DFT results

Crystal & Symmetry & Case & observed & Method & Result \\
\hline
Cd$_{2}$PbS$_{3}$ & Imm2 & - & - & PBEsol & calculated E$_{g}$ 1.70 eV \\
ZnGaAlO$_{4}$ & R3m & - & - & PBE & cell volume per atom 10.7 Å3/atom \\
ordered Mg$_{0.5}$Zn$_{0.5}$O & P3m1 & under uniaxial strain of -3% in the [11$\bar{2}$0] direction & - & rigid-ion Morse (force field) & elastic strain energy 3.295 meV atom⁻¹; uniaxial stress σ (positive in tension) -3.050 GPa \\
TaSiGe$_{2}$ & P$\bar{4}$m2 & - & - & LDA & ΔE$_{f}$ 0.71 eV atom⁻¹ \\
TiPbO$_{3}$ & Imma & - & - & r2SCAN & calculated E$_{g}$ (direct) 1.907 eV \\
ZrTaTe4 & P-3m1 & -1.5% uniaxial strain along [11-20] & - & rev-vdW-DF2 & D(E) averaged from about 0.2 eV below to about 0.2 eV above E$_{F}$ 0.566 states/eV per atom \\
BiScN2 & C2/m & - & - & PET-OMat-S (machine-learned potential) & bulk modulus B 132 GPa \\
Pt$_{5}$La & P6/mmm & - & - & rev-vdW-DF2 & D(E) averaged from about 0.2 eV below to about 0.2 eV above E$_{F}$ 0.717 states/eV per atom \\
AlGa$_{2}$SbAs$_{2}$ & Cm & (001) biaxial strain, ε$_{∥}$ = +2%, ε$_{⊥}$ = 0 & - & AM05 & calculated E$_{g}$ 0.34 eV \\
FeBO$_{3}$ & R$\bar{3}$c & constrained to the ScBO$_{3}$ lattice & - & PBEsol & total magnetic moment per atom 0.99 Bohr magnetons per atom \\
Ni$_{5}$PtCoFe & P4/mmm & under uniaxial strain of +1.2% in the [110] direction & - & PBE & average Poisson strain -0.349 % \\
P2Te2S & - & sheet & - & PBE & ⟨d$_{NN}$⟩ 2.658 angstrom; thickness t measured between outermost atomic centres 6.120 angstrom; a-axis lattice constant 3.776 angstrom; average distance from the P site to its 6 nearest neighbors 2.664 angstrom \\
Tl2ZnTiS4 & C2/m & - & - & HSE06 & calculated E$_{g}$ (direct) 1.082 eV \\
NiPdGeSi & P4mm & - & - & SevenNet-0 (machine-learned potential) & ΔE$_{f}$ -0.34 eV atom⁻¹ \\
bcc Mo & - & - & shear modulus = 119.64 GPa (polycrystal, 298 K), Young's modulus = 324 GPa (bcc, 298 K), C11 = 450 GPa (bcc), C12 = 176 GPa (bcc) & PBEsol & D(E) averaged from about 0.2 eV below to about 0.2 eV above E$_{F}$ 0.624 states/eV per atom; mean carrier speed at the Fermi energy 7.878 10⁵ m/s; isotropic shear modulus μ (Hill approximation) 125.5 GPa; Hill Young's modulus E$_{H}$ 327.2 GPa; elastic modulus C$_{11}$ 487.0 GPa; elastic modulus C$_{12}$ 171.8 GPa \\
rutile TiO$_{2}$ & P4$_{2}$/mnm & under uniaxial strain of +2% in the [100] direction & - & GFN1-xTB (tight binding) & elastic strain energy 1.573 meV atom⁻¹; uniaxial stress σ (positive in tension) 2.760 GPa \\